Within PBE+D3(BJ), VInO2Se2 (P-6m2, hexagonal) is found to have a cell volume per atom of 15.9 Å³ per atom.
3R-MoS2 (R3m) was studied in optB88-vdW, where its frequency of the lowest Γ-point optical mode (negative values denote imaginary frequencies) equals 275.9 cm⁻¹.
ordered Ge0.5Sn0.25Si0.25O2 (Pm, monoclinic) (+0.5% (001) biaxial strain) was studied in DFT (PBEsol), where its average electron effective mass equals 0.25 m0.
Within rSCAN, Pb4S3Te (Cc) (P1 order with 42% unlike pairs) (remark: doubtful: it includes the strain energy of another functional's geometry) is found to have an enthalpy of formation of -0.60 eV per atom.